{"formula": "amorphous Ga-Zn oxide (Ga:Zn = 1:1)", "case": "O atom (bonded to 2 Ga and 1 Zn; 3.57 Å from the defect) at interstitial H (charge -1; as a hydroxyl; nearest metals Zn at 2.2 Å, Zn at 2.3 Å, Ga at 2.4 Å, Ga at 2.5 Å and Zn at 2.6 Å)", "xc": "r2SCAN meta-GGA", "remark": "such values missed their lab check; a learned potential made the glass; metals trap two of the electrons; includes a lasting rearrangement of the glass", "¹⁷O quadrupolar coupling constant C_Q [MHz]": 5.56, "asymmetry parameter η of the electric field gradient tensor": 0.39}